DFT results

ωB97M-V//ωB97X-D3(BJ) gives the gas-phase dissociative ionization e⁻ + SiF3(OSiMe3) → SiF3⁺ + OSiMe3 + 2 e⁻ (remark: not checked against measurements) a minimum energy thermochemically required for the reaction at 0 K of 15.30 eV.